Calculated properties

When lithium at an interstitial site neighboring a manganese-for-gallium substitution in hexagonal GaN (charge 0, spin 5/2, about Cs symmetry, nucleus: Mn with 4 N at 1.99 to 2.15 Å and 1 Li at 2.31 Å, part of the defect and with the most spin) is calculated with hybrid DFT (HSE06) (remark: transition-metal guests' couplings missed their lab check; the orbital term is left out, and may be large), the principal ⁵⁵Mn hyperfine value (smallest in size) is -88.9 MHz, the principal ⁵⁵Mn hyperfine value (middle in size) is -90.0 MHz, the principal ⁵⁵Mn hyperfine value (largest in size) is -91.3 MHz and the core-polarization part of the isotropic ⁵⁵Mn hyperfine coupling is -223 MHz.
When the first TS of the aqueous Si(OH)F2-OSiH3 + HF reaction (Si-O bond breaking, cluster model of SiO2) (6 further explicit waters, etchant at 1 mol/L, associative path; at this point: Si-F forms) is calculated with ωB97M-V/SMD//B3LYP-D4, the Si-O Wiberg bond order (bond to the leaving group) is 0.76, the intrinsic atomic orbital charge on the central Si is 2.03 e, the intrinsic atomic orbital charge on the leaving O is -1.01 e and the Si-F Wiberg bond order (forming bond) is 0.16.
We ran r2SCAN with half a core hole on an O atom (neighbours Ga at 1.87 Å (which has 4 O), Ga at 2.00 Å (5 O), In at 2.11 Å (4 O), In at 2.56 Å (5 O)) in amorphous In-Ga oxide (In:Ga = 1:1) (defect-free, quenched sample 5, 1 eV broadening, energy scale calibrated to ZnO's measured peak) (remark: such values missed their lab check; a learned potential made the glass) and found that its onset of the O K-edge absorption (where the cross-section reaches 0.25 Mb) is 531.63 eV, its centroid of the O K-edge absorption (over 528 to 548 eV) is 538.90 eV, its peak energy of the O K-edge absorption (1st of 3 peaks) is 534.3 eV, its peak energy of the O K-edge absorption (2nd of 3 peaks) is 536.5 eV and its peak energy of the O K-edge absorption (3rd of 3 peaks) is 538.9 eV.
We ran rev-vdW-DF2 on SiHCl3* → SiHCl2* + Cl* on tetragonal MoSi2(112), Si-terminated, 1.8 C6H6 nm⁻² precoverage (in-plane cell area 1.65 nm²) (remark: not checked against measurements; an adsorbed state may be short-lived) and found that its reaction energy (each species adsorbed separately) is -1.00 eV.
When an O atom (bonded to 3 Ga; 3.54 Å from the defect) at interstitial H (charge -1; as a hydroxyl; nearest metals Ga at 2.3 Å, Ga at 2.4 Å, Ga at 2.4 Å, Zn at 2.7 Å and Ga at 3.1 Å) in amorphous gallium zinc oxide with an atomic Ga:Zn ratio of 5:1 is calculated with HSE06 on r2SCAN geometries (remark: such values missed their lab check; a learned potential made the glass; metals trap two of the electrons; includes a lasting rearrangement of the glass), the quadrupole coupling C_Q of ¹⁷O is 4.73 MHz.
When a Ga atom (bonded to 4 O; to 5 O without the defect; 2.28 Å from the defect) at an O vacancy holding two H (charge 0; as two H on metals; the missing O was bonded to 2 In, 1 Ga and 1 Zn; nearest metals In at 2.0 Å, In at 2.2 Å, Ga at 2.3 Å, Zn at 2.8 Å and Ga at 3.3 Å) in non-crystalline In–Ga–Zn oxide with [In]:[Ga]:[Zn] = 3:1:2 is calculated with DFT (r2SCAN) (remark: such values missed their lab check; a learned potential made the glass; includes a lasting rearrangement of the glass), the quadrupole coupling C_Q of ⁷¹Ga is 12.6 MHz and the field-gradient asymmetry η is 0.54.
When the homogeneous gas reaction in which IrH(PF3)3 oxidatively adds CH4 to afford IrH2(CH3)(PF3)3 is calculated with PW6B95-D3(BJ)//ωB97X-D3(BJ) (remark: the same calculation in ωB97M-V missed its lab check on transition metals' reaction enthalpies), the reaction enthalpy at 298 K is -12.5 kJ/mol.
We ran hybrid DFT (HSE06) on Co on C's site in C in Fd-3m (charge 0, spin 1/2, about C2v symmetry, nucleus: Co with 4 C at 1.73 to 1.75 Å, part of the defect and with the most spin) (remark: transition-metal guests' couplings missed their lab check; the orbital term is left out, and may be large) and found that its isotropic ⁵⁹Co hyperfine coupling a is -30.9 MHz and its axial ⁵⁹Co hyperfine coupling b (A∥ = a + 2b) is -136 MHz.
When the reaction Al(Cp)* → Al* + (Cp)* on Al-terminated NiAl(100) is calculated with r2SCAN+rVV10//rev-vdW-DF2 (remark: the same calculation in rev-vdW-DF2 missed its lab check; the barrier may be far too high, as the path may not begin at the reactant's lowest pose), the energy of the transition state relative to the gas-phase reactant is -2.19 eV.
When an O atom (bonded to C, and to Hf of the surface; one of 2 alike) of intact adsorbed Mo(CO)6 on F-terminated monoclinic HfO2(001) (7.6 bridging F/nm²) (adsorbed at a surface density of 0.95 × 10¹⁴ per cm²) is calculated with PBEsol ΔSCF on r2SCAN+rVV10 geometries (remark: not checked against measurements; one of several forms of this termination; the surface is metastable, as it has a lower form), the core-level O 1s binding-energy shift (relative to O bonded to C in gaseous hexacarbonylmolybdenum) is 0.04 eV.
We ran r2SCAN on HSE06 geometries on Zn on Ga's site next to Zr on Ga's site in β-Ga2O3 in C2/m (charge +1, spin 1/2, on the Ga site with 4 O at a mean 1.84 Å and the Ga site with 6 O at a mean 2.00 Å, about C1 symmetry) and found that its net spin on all the Ga atoms is -0.02 electrons, its net spin on all the O atoms is 1.01 electrons, its net spin on all the Zn atoms is 0.01 electrons and its net spin on all the Zr atoms is 0.00 electrons.
We ran RPBE//r2SCAN+rVV10 on the etch step *PdCl + *Cl → PdCl2(g) (the Pd is an adatom, and takes Cl from the terrace) on Pd(111) whose terrace holds 3.8 Cl atoms per nm² (surface area of 1.05 nm² per cell) (remark: not checked against measurements; its electronic state is in doubt; the open-shell product is less sure; the saddle may be that of another motion) and found that its overall barrier (largest rise from any state to a later one, desorption included) is 2.02 eV.
When CH3Br on the Sc/Si-terminated ScSi(010) surface (c < a < b setting) is calculated with optB88-vdW//rev-vdW-DF2 (remark: the same calculation in rev-vdW-DF2 missed its lab check on binding energies), the harmonic free energy of adsorption at 10 Pa (200 °C) is 0.31 eV, the harmonic free energy of adsorption at 10 Pa (300 °C) is 0.52 eV and the harmonic free energy of adsorption at 10 Pa (400 °C) is 0.74 eV.
We ran r2SCAN+rVV10 with HSE06 band edges on a platinum-for-antimony substitution in rhombohedral Sb2Te3 in R-3m (optimal growth conditions for doping, Pt at -1.14 eV and Sb at -0.23 eV on a chemical-potential scale where the pure elements are 0) (remark: an unsure finite-size correction; not checked against measurements) and found that its formation energy with Fermi level at valence band top (charge +1) is 1.07 eV.
We ran ωB97M-V/SMD//B3LYP-D4 with no outer waters on the aqueous [Mn(H3SiO4)(OH)(H2O)4] complex (octahedral, sextet, ligand bound by 1 O, protonated at O ×3; ligand, in any protonation state: silicate) and found that its Wiberg bond order from Mn to the ligand's O is 0.23, its Wiberg bond order from Mn to hydroxide is 0.26, its lowest Wiberg bond order from Mn to water is 0.12 and its highest Wiberg bond order from Mn to water is 0.13.
We ran PBE0-D3(BJ)/SMD//B3LYP-D4 on the wet-etch reaction in which aqueous OH⁻ breaks the Si-Si bond of silicon modeled as a Si(SiH3)2(OH)-SiH3 cluster (associative pathway, 6 additional explicit waters, etchant concentration 1 mol/L) (remark: this method missed its lab check) and found that its Gibbs energy of the product complex relative to the separated reactants (25 °C) is -74.0 kJ/mol.
When an ordered monolayer of the phosphonic acid C6H2F5O3P (R-PO(OH)2 → RPO3H* + ½ H2, R = pentafluorophenyl) on bare Cu(100) substrate (3.16 molecules per square nanometre, with 2 in the computational cell) is calculated with rev-vdW-DF2 (remark: this kind of calculation missed its lab check; such tilts were far too large), the mean tilt of the tails from the surface normal is 17 degrees.
We ran rev-vdW-DF2 on Hhfac adsorbed on Al/Cu-terminated η2-CuAl(001) (axes b < c < a) (Hhfac: hexafluoroacetylacetone (enol)) and found that its shortest bond from adsorbate O to surface Al is 1.85 Å, its shortest bond from adsorbate C to surface Al is 2.14 Å, its longest O-C bond length within the adsorbate is 1.49 Å, its longest C-C bond length within the adsorbate is 1.52 Å and its longest C-F bond length within the adsorbate is 1.37 Å.
We ran HISS on V_O near the HfO2/GaN(0001) interface (3.3 Å into amorphous HfO2 from interface 1 (Ga face, (0001), of GaN), site bonded to 4 Hf, EF at the GaN VBM, relative to O2 molecules) (remark: one site in one model; the defect moves or rebonds away from this site; a lower structure may be missing; not checked against measurements) and found that its formation energy (charge +2) is -2.68 eV.
When the recoil ejection of Ga from the surface of bare In0.5Ga0.5As(110) surface (50° off-normal (outward) kick at a random open azimuth on the Ga atom 0.84 Å under the highest atom, 3-fold Ga-As bonded to the surface, 1.46 nm² surface cell at 0 K) is calculated with DFT (r2SCAN) (remark: not checked against measurements), the frozen-atom removal energy (to take neutral Ga far away with every atom frozen) is 5.85 eV.
When the reaction OH* + MeOH → OMe* + H2O (surface group's replacement) on hydroxylated hexagonal La2O3(0001), with 10.0 OH per nm² (1.20 nm² cell) is calculated with r2SCAN+rVV10, the zero-point correction to the adsorption energy before reaction is 0.05 eV and the zero-point correction to the reaction energy (from the separated reactants to the separated products) is -0.07 eV.
We ran r2SCAN + one-dimensional multiphonon theory with HSE06 coupling on hydrogen at an interstitial site in cubic Y2O3 (net magnetization 1 μB (q = 0), 0 μB (q = -1), metastable geometry for q = 0) (remark: one charge is never the lowest (negative U); the host also self-traps holes; from an extrapolated curve; near or past the s-wave limit, so it only shows fast capture; such values missed their lab check badly, and real capture can be far faster) and found that its direct multiphonon capture cross-section at 300 K (hole capture at charge -1) is 8.7e-14 cm².
When C on O's site next to Mg on Hf's site in HfZrO4 in Pc (polar orthorhombic phase, Hf and Zr in alternate (001) planes, charge +1, spin 1/2, on the O site with 2 Hf and 1 Zr at a mean 2.11 Å, about C1 symmetry, nucleus: O with 2 Zr at 2.10 to 2.30 Å and 2 Hf at 2.13 to 2.20 Å, 2.61 Å from the atom with the most spin) is calculated with DD-PBE0 on HSE06 geometries (remark: this charge is never the stable one), the isotropic ¹⁷O hyperfine coupling a is -11.8 MHz, the axial ¹⁷O hyperfine coupling b (A∥ = a + 2b) is -3.50 MHz, the quadrupole coupling eQVzz/h of ¹⁷O is -1.19 MHz and the net spin on the atom (in its Voronoi cell) is 0.026 electrons.
When initially bare tetragonal SrTiO3(001), TiO2-ended, after replacing 14.9 O per nm² by S (surface area of 1.21 nm² per cell) is calculated with r2SCAN+rVV10 (remark: a rebuilt layer, which a real surface needn't reach), the mean Bader charge before the modification (lifted surface Ti bonded to 3 S of the added atoms) is 2.29 e, the mean Bader charge after the modification (lifted surface Ti bonded to 3 S of the added atoms) is 1.93 e, the mean length of the intact back bonds to O before the modification (lifted surface Ti bonded to 3 S of the added atoms) is 1.863 Å and the mean length of the intact back bonds to O after the modification (lifted surface Ti bonded to 3 S of the added atoms) is 1.795 Å.
When the reaction Rh(acac)(CO)2* + H* → Rh(CO)2* + Hacac* on Rh(100) (Hacac: acetylacetone (enol), acac: acetylacetonate) is calculated with RPBE//rev-vdW-DF2 (remark: this method puts whole depositions too far uphill), the reaction energy (each species adsorbed separately) is -0.11 eV.
When interstitial Na in Mo2C in Pbcn is calculated with DFT (r2SCAN) (remark: not checked against measurements), the solution energy (against bulk Na) is 6.44 eV.
We ran hybrid DFT (HSE06) on the titanium vacancy in anatase TiO2 (net magnetization 2 μB (q = 0), 1 μB (q = -1), metastable geometry for q = 0) (remark: one charge is never the lowest (negative U); from an extrapolated curve; such values missed their lab check) and found that its relaxation energy (charge 0, from the geometry of charge -1) is 1.39 eV.
When H diffusion along the (11-21)[1-100] symmetric tilt grain boundary in hcp Ru is calculated with DFT (r2SCAN) (remark: this method missed its lab check), the activation energy including any defect formation (along [1-100]) is 0.48 eV, the activation energy including any defect formation (along [11-2-6]) is 0.48 eV, the activation energy in the easiest direction minus the bulk's is -0.04 eV and the activation energy in the easiest direction minus the bulk's, plus the segregation energy is -0.02 eV.
We ran optB86b-vdW on r2SCAN geometries on vacancy-assisted indium migration in V2AlC (vanadium aluminum carbide) in P6_3/mmc (on the Al sublattice, in a pair with one Al vacancy) (remark: the same calculation in r2SCAN missed its lab check; diffusion in real samples may be far faster) and found that its activation energy of diffusion with equilibrium vacancies (against bulk Al) is 3.44 eV.
When an O atom (bonded to 2 In and 1 Ga at 1.83 to 2.13 Å) in non-crystalline In–Ga–Zn oxide with [In]:[Ga]:[Zn] = 2:3:1 (pristine structure from quench run 6) is calculated with DFT (r2SCAN) (remark: such values missed their lab check; a learned potential made the glass), the quadrupole coupling C_Q of ¹⁷O is 4.98 MHz and the field-gradient asymmetry η is 0.32.
When a suspended 0.47 nm diameter [100]-oriented nanowire of Al3Zr intermetallic in I4/mmm (D0₂₃-type, 4 atoms per period along the axis, Al3Zr) is calculated with RPBE on rescaled r2SCAN geometries (remark: functionals differ widely on its moments), the largest atomic magnetic moment is 0.25 μB, the lowest atomic magnetic moment (negative if opposed to the largest) is 0.00 μB and the net sum of the atomic magnetic moments (per 4-atom cell) is 0.36 μB.
When IrCp(CO)2 adsorbed on Ir(211) precovered with 7.7 O per nm² (in-plane cell area 1.82 nm²) is calculated with rev-vdW-DF2 (remark: an adsorbed state may be short-lived), the net Bader charge on the adsorbate is 0.16 e, the work function change on adsorption is -0.69 eV and the highest harmonic wavenumber of the adsorbate is 3124 cm-1.